DFT results

Task: estimate the r2SCAN meta-GGA result for Mg$_{7}$Cu$_{8}$CdP$_{8}$ (Pm, monoclinic).
Answer: bulk modulus 101 GPa

Q: What does evGW0 give for alpha-quartz SiO$_{2}$?
A: The computed band gap is 10.14 eV.
Experimentally, it has a band gap of 9.0 eV (quartz, approximate).

Q: What does HSE06 hybrid DFT give for Na$_{2}$Li$_{2}$Ru$_{7}$Ga$_{2}$Al$_{6}$ (I4/mmm, tetragonal)?
A: The computed band gap is 0.00 eV.

Q: What does r2SCAN meta-GGA give for CsIrGa4Sb2 (P4/mmm)?
A: The density is 6.86 g/cm³, the energy above competing phases is 52 meV/atom, the cohesive energy is 3.42 eV/atom and the states at Fermi level is 0.32 per eV per atom.

Q: What does r2SCAN meta-GGA give for SrCa$_{2}$N$_{2}$ (P$\bar{3}$m1, trigonal)?
A: The net magnetic moment is 0.00 μB/atom.

Q: What does r²SCAN+rVV10 give for a neutral Te vacancy in Rb5LaBi4Te10 (C2/m)?
A: The change of the net moment by a vacancy is 0.00 μB.

Q: What does r2SCAN meta-GGA give for Cu$_{9}$Al (Pbcm, orthorhombic)?
A: The volume is 11.8 Å³/atom.

Q: What does r²SCAN+rVV10 give for PbLaBi$_{10}$OSe$_{8}$ (Cm, monoclinic)?
A: The density is 8.09 g/cm³, the energy above competing phases is 73 meV/atom, the cohesive energy is 3.33 eV/atom and the states at Fermi level is 0.16 per eV per atom.

Q: What does r2SCAN meta-GGA give for ZnIn$_{6}$Al$_{2}$SnN$_{10}$ (P1, triclinic)?
A: The shear modulus is 70 GPa and the Young's modulus is 183 GPa.

Q: What does r²SCAN+rVV10 give for AgAl$_{5}$S$_{8}$ (F$\bar{4}$3m, cubic)?
A: The bulk modulus is 94 GPa.

Q: What does r2SCAN meta-GGA give for the (0001) facet of RbBO$_{2}$ (R$\bar{3}$c, rhombohedral)?
A: The surface energy is 0.28 J/m2.

Task: estimate the r2SCAN meta-GGA result for Nb$_{9}$B$_{2}$N$_{8}$ (P$\bar{6}$m2, hexagonal).
Answer: formation energy -1.22 eV/atom